{"compound": "La3CuAl3Si2", "space_group": "P31m, no. 157", "system": "neutral copper interstitial, 27 atoms per supercell, pure elements as reference", "method": "r2SCAN+D3(BJ)-ATM", "formation energy [eV]": 1.56}